Sr5YSe6 [C2/m]; r2SCAN+rVV10; unscreened Drude plasma frequency ħω_p: 2.61 eV; lowest unscreened intraband plasma energy over electric-field directions: 2.49 eV; lowest plasmon frequency: 1.22 eV; width of the transparency window above the plasmon: 2.30 eV; solar absorptance of an opaque sample: 75 %; daylight transmittance of a 10 nm film: 94 %